DFT results

Calculations on a vacancy of Zn next to interstitial H in wurtzite ZnO (space group P63mc) (charge 0, spin 1/2, about C1 symmetry, nucleus: Zn with 4 O at 1.94 to 2.00 Å, 2.0 Å from the atom with the most spin, the higher in isotropic coupling's size of 2 such) with PBEsol on HSE06 geometries yield a quadrupole coupling eQVzz/h of ⁶⁷Zn of 11.2 MHz and a net spin on the atom (in its Voronoi cell) of 0.014 electrons. Calculations on the Hᵢ-Oᵢ associate in InGaZnO₄ (space group P2/m) (Ga and Zn ordered in rows, charge 0, spin 1/2, about C1 symmetry, nucleus: Zn with 5 O at 1.96 to 2.05 Å, 2.05 Å from the atom with the most spin) with DD-PBE0 on HSE06 geometries (remark: this charge is never the stable one) yield a quadrupole coupling eQVzz/h of ⁶⁷Zn of -15.8 MHz and a net spin on the atom (in its Voronoi cell) of -0.001 electrons. Calculations on Znᵢ in Si (charge +1, spin 1/2, about Td symmetry, nucleus: Zn with 10 Si at 2.47 to 2.77 Å, part of the defect and with the most spin) with DD-PBE0 on HSE06 geometries (remark: probably depends on the cell's size) yield a quadrupole coupling eQVzz/h of ⁶⁷Zn of 0.00 MHz and a net spin on the atom (in its Voronoi cell) of 0.178 electrons.